Simulation summary

[DFT-r2SCAN] Cd₅STe₃Se (Pm): crystallographic density Dx = 5.503 g/cm³, mean distance to the closest neighbouring atom = 2.695 Å, a-axis lattice constant = 7.753 Å, unit-cell parameter b = 4.490 Å, c = 18.48 Å, lattice angle β of the conventional cell = 97.91 °
[r2SCAN+rVV10] MnNi4Ge (C2/m): magnetic moment = 0.79 μB/atom